DFT results

SiI4/fluorinated m-HfO2(-111) (18.3 F nm⁻²), undissociated, 0.76 molecules/nm² by RPBE-D3//r2SCAN+rVV10 (remark: not checked against measurements; the surface is metastable, as it has a lower form) → binding energy to the surface (negative if bound) -0.52 eV
H2O adsorbed on bare MgO(100), coverage 0.71 per nm², intact by r2SCAN+rVV10 → binding energy to the surface (negative if bound) -0.65 eV
TiF4 adsorbed on the Ir(111)(2×2)-O surface with O in fcc hollows at 1/4 ML, undissociated, 0.98 molecules/nm² by vdW-DF2 (remark: not checked against measurements; partly dissociated, with a bond stretched by over 18%; a bond of the surface opens) → binding energy to the surface (negative if bound) -0.29 eV
HCHO/Mo(110) by rev-vdW-DF2 (remark: this method missed its lab check) → ΔE_ads (negative for stable adsorption) -2.39 eV, formation energy w.r.t. CH4(g) + H2O(g) + H2(g) -0.06 eV
Si2Cl6 adsorbed on Ni/Si-terminated NiSi(010) (axes b < a < c) by RPBE//rev-vdW-DF2 (remark: the same calculation in rev-vdW-DF2 missed its lab check) → ΔE_ads (negative for stable adsorption) 0.53 eV, formation energy w.r.t. HCl(g) + SiH4(g) + H2(g) -3.48 eV
imidazole adsorbed on bare β-Mo2N(001), undissociated, 0.69 molecules/nm² by rev-vdW-DF2 (remark: the same calculation in r2SCAN+rVV10 missed its lab check; the surface is metastable, as it has a lower form) → binding energy to the surface (negative if bound) -2.08 eV
MoO2Cl2/TiN(100) adsorption system with a bare substrate, undissociated, 0.86 molecules/nm² by r2SCAN+rVV10 (remark: this method missed its lab check) → binding energy to the surface (negative if bound) -4.87 eV
CO adsorbed on Ru(0001) with an O precoverage of 5.9 nm⁻², cell cross-section 1.02 nm^2 by RPBE//rev-vdW-DF2 (remark: the same calculation in rev-vdW-DF2 missed its lab check on clean surfaces) → ΔE_ads (negative for stable adsorption) -1.41 eV, ΔΔE_ads vs. clean surface (positive = weaker binding) 0.23 eV